Computed values

crystal & system & method & effective coordination number of oxygen & average bond length of O [Å] \\
\hline
antipolar o-HfO₂ (Pbca) with 6.25% of cation sites occupied by Ca and 12.5% by Ta & stress-free, one quasi-random Hf26Ta4Ca2O64 cell & r²SCAN+rVV10 & 3.3 & 2.120 \\